Formula, Space group, Case, Method, Remark, Result
Mn3N2, P4/mmm, "O substitutional on N, 1 out of 16", r²SCAN, -, lattice parameter a 2.969 Å; c lattice constant 12.07 Å; mean distance between the dopant and its 6 nearest neighbours 2.128 Å; ΔV/V (per-atom volumes) 0.625 %
KIrS2, R-3m, "neutral S self-interstitial, 28-atom supercell, referenced to the pure elements", HSE06, doubtful: it includes the strain energy of another functional's geometry, defect formation enthalpy ΔH_f 1.97 eV
TiCu6Al6, C2/m, "Zn substituting for Al (site 2 of 3), 1 in 12", PBEsol, -, density of states within about 0.4 eV of the Fermi energy 0.339 states/eV per atom
ZrIr2In, I4/mmm, -, r²SCAN, -, density of states within about 0.4 eV of the Fermi energy 0.235 states/eV per atom
AgNi2GaF8(100) surface, Cmmm, t_film = 10.0 Å, WC, -, IP 6.15 eV
Cs2TlMnCl6(110) surface, Fm-3m, t_film = 14.9 Å, PBEsol, -, density of states within about 0.2 eV of the Fermi energy 0.192 states/eV per atom; near-E_F spin polarization 100 %; maximum local spin moment 3.961 μ_B
Zr2SeS, Imma, -, MACE-MPA-0 (machine-learned potential), -, shear modulus (VRH average) 35.75 GPa; Young's modulus (Voigt–Reuss–Hill average) 88.69 GPa; largest normal-mode wavenumber at the simulation cell's Brillouin-zone center 238.4 1/cm; energy relative to the composition-weighted average of ZrS and ZrSe in their P4/nmm forms 25.93 meV atom⁻¹; Hill-averaged Poisson ratio 0.240; polycrystalline longitudinal elastic wave velocity v_l 4.178 km/s
MgLa2Ir4Si3, C222, "Ru substituting for Ir (site 2 of 3), 1 in 12", HISS, -, density of states within about 0.4 eV of the Fermi energy 0.412 states/eV per atom
Ta2CSb2, R-3m, -, LDA, doubtful: it includes the strain energy of another functional's geometry, formation energy per atom -0.34 eV per atom
Ca6TaO8, I4/mmm, "N substitutional on O (6-fold site), 1 out of 16", r²SCAN, -, energy of substitution 2.72 eV
Ti4GeC2Bi(11-20) surface, P-6m2, t_film = 6.3 Å, PBEsol, -, surface formation energy 2.00 J/m^2
Co2Pd(10-10) surface, P-62m, t_film = 7.8 Å, r²SCAN, -, net spin moment 1.41 μB/atom